compound  space group  system  method  remark  result
In3GaNSb3  Pm  -  HSE  doubtful: it includes the strain energy of another functional's geometry  formation energy 0.00 eV/atom
NiPtTe10  C2/m  +1% biaxial strain in the (001) plane  GGA-PBEsol  -  density of states within about 0.4 eV of the Fermi level 0.444 states/eV per atom; energy relative to the unstrained cell 1.480 meV/atom; mean in-plane stress, positive in tension 0.811 GPa
Ni2In3Bi  Fmm2  -  BEEF-vdW  -  density of states within about 0.2 eV of the Fermi level 0.533 states/eV per atom
NaSnH  P2_1/m  -  GGA-PBEsol  without LO-TO splitting  highest zone-center phonon frequency 1368 cm-1
CuClI  P-1  P-1 order with 62% unlike pairs  GGA-PBEsol  -  formation energy -0.43 eV/atom
LiSbSe2  R-3m  -  HSE  -  calculated smallest direct gap 1.048 eV
Ag2CoNiAl4  P4mm  -  r²SCAN  -  bulk modulus 132 GPa
Pb3Cd2S5  I4/mmm  -  MACE-MPA-0 (machine-learned potential)  -  formation energy -0.50 eV/atom
InGaCuO4  R3m  -  GGA-PBEsol  -  formation energy -1.38 eV/atom
Ge2ZrSnO6  P4/mmm  -  GGA-PBEsol  -  calculated band gap 1.36 eV
Mo4Pd5Pt3  C2  -  LAK  doubtful: it includes the strain energy of another functional's geometry  formation energy -0.12 eV/atom
Zn8SeTe7  Pmm2  +3.6% shear strain between [100] and [001]  GGA-PBEsol  -  onset of strong absorption (10 per μm) 2.392 eV; reflectance at 589 nm 31.54 %; refractive index at 589 nm 3.541; extinction coefficient at 589 nm 0.260; refractive index at 193 nm 1.458
CsNa2BiSe4  I-42m  -  r²SCAN  -  volume 34.9 Å³/atom
FeCoPd6  P4/mmm  -1.5% biaxial strain in the (001) plane  HSE03  -  density of states within about 0.2 eV of the Fermi level 0.494 states/eV per atom; spin polarisation near the Fermi level -54.72 %; largest spin moment on one atom 3.782 μB
SrCa6  R-3  -  PET-OMat-S (machine-learned potential)  -  volume 43.7 Å³/atom
MgTeMoO6  P2_12_12  +3% biaxial strain in the (001) plane  DD-r2SCANH  -  calculated band gap 4.96 eV
ordered Sn0.75Ge0.25Te  P2/c  +3% uniaxial strain along [001]  GGA-PBEsol  -  volume 29.8 Å³/atom
Mo3Se4Te2  P3m1  -  r2SCANh  -  calculated smallest direct gap 1.226 eV
Gd2Rh3Al  R-3m  at 5 GPa  HSE  -  volume 17.3 Å³/atom
Sc4Ir3  R-3m  -  GGA-PBEsol  -  volume 18.2 Å³/atom
Fe4Pt3Pd  Pmmm  -  GGA-PBEsol  -  longitudinal speed of sound in a polycrystal 5.058 km/s; transverse speed of sound in a polycrystal 2.724 km/s; elastic Debye temperature 381.5 K
Lu3ZnN  P4/mmm  -  HSE  -  calculated band gap 0.00 eV
Ir3Pd  Pmmn  -  PET-OMat-S (machine-learned potential)  -  shear modulus (Hill average) 88.03 GPa; Young's modulus (Hill average) 239.8 GPa; Poisson's ratio (Hill average) 0.362; longitudinal speed of sound in a polycrystal 4.595 km/s; transverse speed of sound in a polycrystal 2.137 km/s; elastic Debye temperature 292.4 K
TiAg2Al  P4/mmm  -  HSE  -  volume 16.8 Å³/atom